Ag3AuIn8 (space group I4/m) | HSE12 (remark: doubtful: it includes the strain energy of another functional's geometry) | relative energy E_rel (reference: P422 ordering) 0.675 meV/atom